Computed values

* Ba₂HfRuO₆ (P4/mmm), +1.6% biaxial strain in the (001) plane: PBEsol (remark: not the ground state) density of states N(E) averaged over approximately E_F ± 0.2 eV 0.376 states/eV per atom, degree of spin polarisation around E_F -15.75 %, maximum local spin moment 1.286 μ_B, mean in-plane normal stress in the tension-positive convention 4.628 GPa